Calculated properties

According to r2SCAN meta-GGA, the (110) surface plane of tetragonal LaScZn2 (space group No. 123) (t_film = 7.3 Å) has a surface energy of 1.0 J/m2. At the r2SCAN+SOC level, the (010) surface plane of orthorhombic Cs2PdS2 (space group No. 71) (t_film = 18.4 Å) shows a surface energy of 0.5 J/m2. At the DFT (PBEsol) level, the (11-20) surface plane of hexagonal Zr4ZnGaC2 (space group No. 187) (t_film = 4.9 Å) shows a surface energy of 2.1 J/m2. At the optPBE-vdW level, the (001) surface of UTcC2 (space group Pnma) (16.4 Å film) (remark: doubtful: it includes the strain energy of another functional's geometry) shows a surface energy of 2.8 J/m2. According to HSE06 hybrid DFT, the (100) surface of PdAgO2 (space group C2/m) (5.7 Å film) has a surface energy of 1.0 J/m2. At the DFT (PBEsol) level, the (110) surface plane of monoclinic Fe4ZnGa (space group No. 12) (t_film = 10.5 Å) shows a surface energy of 2.7 J/m2. According to DFT (PBEsol), the (001) surface plane of orthorhombic Ag2S (space group No. 19) (t_film = 3.5 Å) has a surface energy of 0.4 J/m2. At the DFT (PBEsol) level, the (100) surface plane of tetragonal Rb2NiH4 (space group No. 139) (t_film = 14.6 Å) shows a surface energy of 0.2 J/m2. According to HSE06 hybrid DFT, the (100) surface plane of orthorhombic TiMo (space group No. 59) (t_film = 6.6 Å) (remark: doubtful: it includes the strain energy of another functional's geometry) has a surface energy of 2.6 J/m2. According to r2SCAN meta-GGA, the (110) surface plane of tetragonal IrPtGe4 (space group No. 141) (t_film = 6.3 Å) has a surface energy of 1.0 J/m2. At the DFT (PBEsol) level, the (110) surface plane of orthorhombic NiGe (t_film = 8.7 Å) shows a surface energy of 1.8 J/m2. According to r2SCAN meta-GGA, the (10-10) surface of MnNi3Ga2 (space group P-3m1) (10.5 Å film) has a surface energy of 1.9 J/m2. At the BEEF-vdW level, the (10-10) surface plane of hexagonal V2ZnN (space group No. 194) (t_film = 12.4 Å) (remark: doubtful: it includes the strain energy of another functional's geometry) shows a surface energy of 2.4 J/m2. According to HSE06 hybrid DFT, the (110) surface plane of tetragonal Zn2OS (space group No. 122) (t_film = 5.2 Å) has a surface energy of 0.6 J/m2. At the MACE-MPA-0 (machine-learned potential) level, the (100) surface plane of tetragonal Ta4CoSi (space group No. 97) (t_film = 9.2 Å) shows a surface energy of 2.8 J/m2. At the DFT-LDA level, the (010) surface plane of monoclinic SrSbO2Cl (space group No. 11) (t_film = 8.3 Å) (remark: doubtful: it includes the strain energy of another functional's geometry) shows a surface energy of 0.5 J/m2.